IrCo (space group R-3m), -2.4% biaxial strain in the (0001) plane by DFT (PBEsol) -> DOS within ~0.4 eV of E_F 1.256 states/eV per atom, largest on-site spin moment 1.358 μB, elastic strain energy 35.36 meV/atom, average in-plane stress (tensile positive) -19.97 GPa
TaV5N6 (space group #187) by PW91 -> DOS within ~0.4 eV of E_F 0.204 states/eV per atom